Formula, Symmetry, System, Functional, Cleavage energy Ecl [J m-2]
NbSSe, "P6_3mc, #186", "two-dimensional crystal, 2-layer slab", rev-vdW-DF2, 0.47